Calculated properties

We ran DFT-HSE06 on interstitial Ti in zinc-blende CdS (space group F-43m) (remark: this charge state isn't settled) and found that its distance from the Ti atom to its nearest neighbour, S (charge +4) is 2.26 Å, its distance from the Ti atom to its nearest neighbour, S (charge +3) is 2.37 Å and its distance from the Ti atom to its nearest neighbour, S (charge +2) is 2.47 Å.
When the intermediate in the aqueous oxidation of the Ge-Ge bond of GeH2F-GeH3 (a cluster model of germanium) by HO2⁻ (3 further explicit waters, etchant at 1 mol/L, multistep oxidation; at this point: adduct) is calculated with B3LYP-D4/C-PCM, the Ge-Ge distance (bond to the leaving group) is 2.437 Å, the Ge-O distance (new bond) is 2.022 Å and the angle between the new bond and the bond to the leaving group is 97 degrees.
When an inhibitor layer of (dimethylamino)dimethyl(octyl)silane (bound by SiMe2(nOct)(NMe2) → SiC11H26N* + CH3*) on clean (110) facet of W (cell footprint 1.48 nm²) is calculated with RPBE//r²SCAN+rVV10 (remark: r2SCAN+rVV10 missed its lab check on layers' densities and losses; this form may be reached only by further steps), the reaction energy per added molecule (from 0 to 0.7 per nm²) is -0.02 eV, the reaction energy per added molecule (from 0.7 to 1.3 per nm²) is 0.77 eV and the reaction energy per added molecule (from 1.3 to 2 per nm²) is 2.24 eV.
When a Ga atom (bonded to 5 O; 3.47 Å from the defect) at an O vacancy (charge +2; the missing O was bonded to 3 In; nearest metals In at 1.9 Å, In at 2.3 Å, In at 2.3 Å, Ga at 3.0 Å and Ga at 3.5 Å) in amorphous InGaZnO4 (cooled at 3 K/ps) is calculated with LAK on r²SCAN geometries (remark: such values missed their lab check; a learned potential made the glass), the quadrupole coupling C_Q of ⁷¹Ga is 11.7 MHz.
We ran r²SCAN ΔSCF on r²SCAN+rVV10 geometries on an S atom (in C2H5S; bonded to C, and to 2 Cu of the surface) of the adsorbed product of the step EtSH → SEt* + H* (EtSH dissociates at a bond to H) on bare Cu(111) (coverage 1.14 per nm²) (remark: not checked against measurements; the product may have lower forms) and found that its core-level S 2p3/2 binding-energy shift (relative to S bonded to H and C in gaseous EtSH, after adding the adsorbate-free surface's work function) is -2.68 eV, its initial-state part of the S 2p3/2 shift (relative to S bonded to H and C in gaseous EtSH, after adding the adsorbate-free surface's work function) is 0.99 eV and its final-state (screening) part of the S 2p3/2 shift (relative to S bonded to H and C in gaseous EtSH, after adding the adsorbate-free surface's work function) is -3.67 eV.
We ran harmonic transition-state theory on r²SCAN+rVV10//rev-vdW-DF2 on the reaction CH2C(CH2)NCHC* → CH2C(CH2)N* + CHC* on Ni-terminated δ-Ni2Si(100) (axes b < a < c) (remark: the same calculation in rev-vdW-DF2 missed its lab check on barriers; the surface itself rearranges) and found that its log10 of the forward rate constant in s⁻¹ (200 °C) is -0.5, its log10 of the forward rate constant in s⁻¹ (300 °C) is 2.0 and its log10 of the forward rate constant in s⁻¹ (400 °C) is 3.7.
When the Ru_C defect in 3C-SiC (space group F4̄3m) (neutral charge state, defect density 1×10²⁰ cm⁻³) is calculated with PBEsol (partly with r²SCAN force constants) + T-matrix and Boltzmann transport (remark: the same calculation in r2SCAN missed its lab check; may not be converged in the phonon mesh; from a small supercell, whose images affect the defect strongly), the lattice thermal conductivity at 300 K (with only the defect's mass change) is 191 W/(m K) and the lattice thermal conductivity at 300 K (with only the defect's force-constant change) is 246 W/(m K).
We ran r²SCAN ΔSCF on r²SCAN+rVV10 geometries on a surface Mo atom (bonded to 2 O and 10 Mo, and to N of the adsorbate; 1.0 Å below the adsorbate-free surface's top heavy atom) beside intact adsorbed pyridine on p(2×1)-O/Mo(110) (0.5 ML, threefold hollow) (surface concentration Γ = 0.89 nm⁻²) (remark: its lab check passed, but had no case like this) and found that its core-level Mo 3d5/2 binding energy (from the Fermi level, calibrated to one measured line) is 228.41 eV, its core-level Mo 3d5/2 binding-energy shift (relative to the substrate's own line) is 0.51 eV, its initial-state part of the Mo 3d5/2 shift (relative to the substrate's own line) is 0.58 eV and its final-state (screening) part of the Mo 3d5/2 shift (relative to the substrate's own line) is -0.07 eV.
We ran RPBE//r²SCAN+rVV10 on the etch step *IrCl2 + *Cl → IrCl3(g) (the Ir is an adatom, and takes Cl from the terrace) on Ir(111) with 3.9 Cl/nm² on the terrace (simulation cell with a 1.02 nm² cross-section parallel to the surface) (remark: not checked against measurements; the open-shell product is less sure) and found that its overall barrier (largest rise from any state to a later one, desorption included) is 2.62 eV.
When wurtzite GaN co-doped with Ca (8.33% of cation sites) and Zr (8.33% of cation sites) ((0001) film, in-plane biaxial strain 0%, a single quasi-random Ga₄₀Ca₄Zr₄N₄₈ configuration) is calculated with r²SCAN+rVV10, the effective coordination number of N is 3.8 and the mean bond length of N is 1.970 Å.
When the reaction Si-O + H2O → Si-OH + H-O of one molecule with one Si-O bond in borosilicate glass with an atomic ratio B:Si = 4:15 (modeled as Si₃₀B₈O₇₂) (average of 3 typical bonds) is calculated with r²SCAN on r²SCAN+rVV10 geometries (remark: the same calculation in r2SCAN+rVV10 missed its lab check on reaction energies; the glass is a bond-switching model), the reaction energy (from the free gas and the empty glass, negative if favourable) is 0.49 eV.
When the decomposition of surface-bound SiCl₂ to surface-bound SiCl and chlorine adatom on Ru(0001) is calculated with r²SCAN+rVV10//rev-vdW-DF2 (remark: not checked against measurements), the reaction energy (each species adsorbed separately) is -0.92 eV.